Computed values

| Compound | System | Functional | Remark | Bader charge of the attacked As [e] | Bader charge of the leaving Se [e] | Bader charge of the molecule's attacking H [e] | Bader charge of the transferred H [e] |
|---|---|---|---|---|---|---|---|
| amorphous As2Se3 | reaction As-Se + H2 → As-H + H-Se of one molecule with one As-Se bond, at one 2.42 Å bond picked as typical, with the attacked As bonded to 3 Se, and the leaving Se to 2 As at an angle of 91° to the bond, with the molecule beside it, before it reacts | r2SCAN+rVV10 | a learned potential made the glass | 0.52 | -0.34 | -0.02 | -0.01 |